First-principles data

Crystal, Space group, System, Method, Theoretical band gap [eV], observed
3R-WS2, R3m, "+2.4% biaxial strain in the (0001) plane, other dimensions held", LDA, 0.72, "unstrained WS2 (3R, R3m): optical gap 2.07 eV"